Pu1 Rb3 Sc2 Se6 in #12
functional: r2SCAN+rVV10
magnetic moment per atom: 0.42 μB/atom

Co2 N2 Ra1 in #140
functional: r2SCAN
magnetic moment per atom: 0.00 μB/atom

Am1 Cl1 F2 in #63
functional: r2SCAN
magnetic moment per atom: 1.50 μB/atom

Cr1 Ru6 Sc5 in #71
functional: r2SCAN
magnetic moment per atom: 0.12 μB/atom

MnRuIr3 in C2/m
functional: r2SCAN
magnetic moment per atom: 0.00 μB/atom

Co1 Te4 V1 in #10
functional: r2SCAN+rVV10
magnetic moment per atom: 0.00 μB/atom

Al1 Sc1 in #57
functional: r2SCAN
magnetic moment per atom: 0.12 μB/atom

F6 K1 Mo1 Zn1 in #74
functional: r2SCAN+U
magnetic moment per atom: 0.00 μB/atom

CsRb2TcBr8 in P2/m
functional: r2SCAN+rVV10
magnetic moment per atom: 0.00 μB/atom

Co1 O6 Si2 Zn1 in #15
functional: r2SCAN+U
magnetic moment per atom: 0.00 μB/atom

Fe3 Pt1 in #166
functional: r2SCAN
magnetic moment per atom: 2.29 μB/atom
observed: Fe3 Pt1 (Cu3Au type, Pm-3m): saturation moment per atom = 2.24 μB (0 K, ordered state)

NiPd2Pt6 in C2/m
functional: r2SCAN
magnetic moment per atom: 0.36 μB/atom

Fe1 Ge2 O4 in #91
functional: r2SCAN+U
magnetic moment per atom: 0.57 μB/atom

Ca1 K3 O8 P2 in #12
functional: r2SCAN
magnetic moment per atom: 0.07 μB/atom

Pd14 Rh1 Sn1 in #38
functional: r2SCAN
magnetic moment per atom: 0.29 μB/atom

LaMoFe11 in Imm2
functional: r2SCAN
magnetic moment per atom: 2.05 μB/atom

Ag3 Ni3 O8 Te1 in #12
functional: r2SCAN+U
magnetic moment per atom: 0.09 μB/atom

CuPdO3 in P-1
functional: r2SCAN
magnetic moment per atom: 0.00 μB/atom

Cl2 Cu3 H6 O6 Zn1 in #164
functional: r2SCAN+rVV10
magnetic moment per atom: 0.17 μB/atom

Ag1 Cl6 Sc1 Tl1 in #5
functional: r2SCAN+rVV10
magnetic moment per atom: 0.00 μB/atom

Na3Ni2SnO6 in P-1
functional: r2SCAN+U
magnetic moment per atom: 0.25 μB/atom

Fe3 Mn1 in #25
functional: r2SCAN
magnetic moment per atom: 3.03 μB/atom

Ir2 K1 O6 in #162
functional: r2SCAN
magnetic moment per atom: 0.00 μB/atom

In1 Pt2 Pu2 in #127
functional: r2SCAN
magnetic moment per atom: 0.00 μB/atom